According to HSE06-D3(BJ)//r²SCAN+rVV10, the reaction Zr* + 2 Ga(CH3)3(g) → [2 Ga in Zr's place, with 2 CH3 adsorbed]* + Zr(CH3)4(g) at a top Zr atom (originally bonded to 6 O) on bare m-ZrO2(-111) surface (1.33 nm² cell) (remark: not checked against measurements) has a conversion reaction energy of 3.25 eV.

According to RPBE//rev-vdW-DF2, monoclinic Ir4Si5 (#11) has a formation energy of -0.7 eV/atom.

At the ωB97M-V/SMD//B3LYP-D4 level, aqueous-phase Si–H bond breaking induced by OH⁻ in the Si(GeH3)(OH)2–H cluster representing SiGe (3 further explicit waters, etchant at 1 mol/L, associative path) (remark: this method missed its lab check) shows a relative Gibbs energy of the pre-reactive complex (25 °C, separated reactants as zero) of -10.7 kJ mol⁻¹, a ΔG‡(TS1) vs. separated reactants (Si–O formation, 25 °C) of 36.9 kJ mol⁻¹, a Gibbs free energy of the intermediate (adduct) relative to the separated reactants at 25 °C of 2.2 kJ mol⁻¹, a G_rel of the second TS (Si–H bond rupture with H transfer, 25 °C, zero at the isolated reactants) of 35.0 kJ mol⁻¹ and a ΔG of the product complex vs. separated reactants (25 °C) of -100.4 kJ mol⁻¹.

At the PBE0-D3(BJ)//ωB97X-D3(BJ) level, gaseous Zr(SiH3)4 (name: tetrakis(silyl)zirconium) (remark: not checked against measurements) shows a vertical ionization energy of 8.65 eV, a first adiabatic ionization energy (cation relaxes to a rearranged structure) of 5.97 eV, an EA_vert of 2.15 eV, an EA_ad of 2.52 eV and a first VDE of the corresponding monoanion of 2.67 eV.